Crystal; Case; Theory; Remark; Result
F-doped 2H-MoS₂ (P63/mmc) with 2.08% of S sites substituted (7.7×10²⁰ cm⁻³); bulk layered crystal, periodic array of neutral dopants, at the undoped r2SCAN+rVV10 lattice, site symmetry m; r²SCAN+rVV10; "not checked against measurements; another form is close in energy, and other methods may prefer it"; "mean nearest-neighbor distance of F 2.310 Å; shortest nearest-neighbor distance of F 2.154 Å; longest nearest-neighbor distance of F 2.623 Å; displacement of F from the lattice site 0.34 Å; magnetic moment per dopant 1 μB; mean nearest-neighbor distance of the replaced atom in the undoped host 2.405 Å"
rutile GeO₂ (P42/mnm) doped with F on 2.08% of the O sites (1.5×10²¹ cm⁻³); periodic array of neutral dopants, at the undoped r2SCAN lattice, site symmetry mm2; r2SCAN; not checked against measurements; "mean nearest-neighbor distance of F 2.030 Å; shortest nearest-neighbor distance of F 2.021 Å; longest nearest-neighbor distance of F 2.047 Å; displacement of F from the lattice site 0.02 Å; mean nearest-neighbor distance of the replaced atom in the undoped host 1.888 Å"